Calculations on Li3Fe3SbO8 (C2/m) with r2SCAN+U+V (U and V by linear response) yield a highest r2SCAN+U+V on-site magnetic moment of 4.05 Bohr magnetons. Calculations on Li2Fe(SO4)2 (P-3) (element: Fe) with r2SCAN+U+V (U and V by linear response) yield a highest r2SCAN+U+V on-site magnetic moment of 3.57 Bohr magnetons.